low-density amorphous InGaZnO4 (5.24 g/cm³), Zn atom (with a share of the trapped electrons; neighbours O at 1.93, 1.97 and 2.09 Å; nearest metal Ga at 2.51 Å; 1.72 Å from the defect) at an O vacancy (charge 0; the missing O was bonded to 1 In, 1 Ga and 1 Zn; nearest metals Ga at 1.5 Å, Zn at 1.7 Å, In at 2.3 Å, Zn at 3.0 Å and Zn at 3.2 Å); LAK ΔSCF on r2SCAN geometries (remark: not checked against measurements; a learned potential made the glass; the structure isn't a minimum in HSE06); zinc 2p core-level binding energy minus its mean value in the film without defects: -0.42 eV